Simulation summary

Within r²SCAN+rVV10, a surface W atom (bonded to 10 W, and to N of the adsorbate; level with the adsorbate-free surface's top heavy atom; one of 3 alike) beside the adsorbed product of the step NMe2* → NMe* + CH3* (earlier: NMe2 is adsorbed alone) on pristine W(110) (adsorbed at a surface density of 0.88 × 10¹⁴ per cm²) (remark: the product may have lower forms) is found to have a d_min(W–W) of 2.71 Å, a largest bonded W–W distance of 3.16 Å and a W–N bond length to the adsorbate of 2.11 Å.